When the band of the torsion of OH bonded to Si (the lower in wavenumber of 2 such; one mode per cell) at the reacting site after the step O-H* + SiMe3(NEt2) → O-SiMe2(NEt2)* + CH4 on (101)-oriented alpha-cristobalite SiO₂ with 4.9 Q3 Si-OH surface sites per nm² (cell area 1.6 nm²) is calculated with GGA-PBEsol (remark: not checked against measurements; the product may have lower forms; less sure, as it couples to atoms that were held), the infrared intensity (per cell, field normal to the surface) is 9.4 km/mol.